Within SevenNet-l3i5+D3(BJ) (machine-learned potential), Sb₂SeTe₂ (space group C2/m) is found to have a formation energy of -0.19 eV/atom.

The (100) surface of Ra2TeF2 (space group I4/mmm) (8.9 Å film) was studied in hybrid DFT (HSE06), where its mean distance to the nearest neighbour equals 2.770 Å, its distance between the film's outermost nuclei equals 6.836 Å and its shortest distance between two atoms equals 2.543 Å.

Within MACE-MPA-0 (machine-learned potential), CaRh₂Ge₂ (space group I4/mmm) is found to have a formation energy of -0.82 eV/atom.

A (001)-oriented surface of NaGaAs (space group C2/m) (21.3 Å film) was studied in hybrid DFT (HSE06), where its theoretical smallest direct gap equals 1.135 eV.

A Sc atom occupying an Y lattice site in LaY₂In₉ (space group P4/mmm) (1 in 4) was studied in DFT (PBEsol), where its density of states within about 0.4 eV of the Fermi level equals 0.446 states/eV per atom.

A neutral Si vacancy in SrCaZn2Si2 (space group P-3m1) (24-atom cell) was studied in hybrid DFT (HSE06), where its density of states within about 0.4 eV of the Fermi level equals 0.307 states/eV per atom.

Within DFT (PBEsol), a neutral F vacancy in Cs3RhF6 (space group R-3) (30-atom cell) is found to have a net spin moment of the cell of 1 μB and a largest spin moment on one atom of 0.692 μB.

Within WC, Ta₃Cr₈Ga (space group P3m1) is found to have a density of states within about 0.4 eV of the Fermi level of 0.815 states/eV per atom.

A neutral Hg antisite on the Se site (site 4 of 5) in ordered Hg₀.₆Zn₀.₄Se (space group Cm) (30-atom cell, from the pure elements) was studied in PET-OMAD-S (machine-learned potential), where its formation energy equals 1.46 eV.

Within DFT (PBEsol), a (100)-oriented surface of RuRh₂Pt (space group I4/mmm) (7.6 Å film) is found to have a work function of 5.32 eV.

A sheet of Hf2ZrTiSe8 (space group P2) (1 layer) was studied in r2SCAN+D3(BJ), where its electron affinity equals 5.24 eV.

Within r2SCAN+rVV10, Ti₅Ni₃ (space group Im3̄m) (remark: doubtful: the average over energy may be far from the value at the Fermi level itself, and can even change the other way) is found to have a density of states within about 0.4 eV of the Fermi level of 1.425 states/eV per atom.

A (110)-oriented surface of YTi₂Ru₃ (space group P4/mmm) (8.8 Å film) was studied in DFT (r2SCAN) (remark: doubtful), where its density of states within about 0.2 eV of the Fermi level equals 0.833 states/eV per atom.

Within DFT (PBEsol), La4H11F (space group Cm) is found to have a mean electron effective mass of 0.93 m_e.

Within SG4, a slab cut parallel to the (001) plane of Sr₂NF (about 13 Å thick) is found to have an ionization energy of 2.35 eV.

Within hybrid DFT (HSE06), a (010)-oriented surface of BiSb₃Te₆ (space group P2₁/m) (8.5 Å film) is found to have an ionization energy of 5.18 eV.

NaCdSbS₃ (space group C2/c) was studied in SOGGA, where its formation energy equals -0.63 eV/atom.

A (001)-oriented surface of Hf₂Zr₂C₃ (space group P1̄) (16.8 Å film) was studied in DFT (PBEsol), where its density of states within about 0.2 eV of the Fermi level equals 0.530 states/eV per atom.

Within DFT (r2SCAN), a (100)-oriented surface of BaZrN₂ (space group P4/nmm) (10.3 Å film) is found to have a surface energy of 1.12 J/m2.

A (112̄0)-oriented surface of NaO (space group P6₃/mmc) (9.2 Å film) was studied in DFT (r2SCAN), where its electron affinity equals 1.23 eV.

Within DFT (r2SCAN), Si₄CGe₃ (space group Cm) is found to have a density of states within about 0.4 eV of the Fermi level of 0.073 states/eV per atom, a shear modulus (Hill average) of 70.53 GPa, a Young's modulus (Hill average) of 170.9 GPa, a Poisson's ratio (Hill average) of 0.212, a Vickers hardness (empirical estimate) of 10.65 GPa and a longitudinal speed of sound in a polycrystal of 7.037 km/s.

A neutral O-site vacancy (site 10 of 10) in ordered Ta₀.₅Nb₁.₅O₅ (space group P1) (28-atom cell, from the pure elements) was studied in WC (remark: doubtful: it includes the strain energy of another functional's geometry), where its formation energy equals 5.48 eV.

Within DFT (PBEsol), Y₃Ag₂Al (space group P4/mmm) is found to have a density of states within about 0.2 eV of the Fermi level of 0.663 states/eV per atom.

A (100)-oriented surface of KAuCl₂ (space group C2/m) (4.1 Å film) was studied in DFT (PBEsol), where its ionization energy equals 6.07 eV.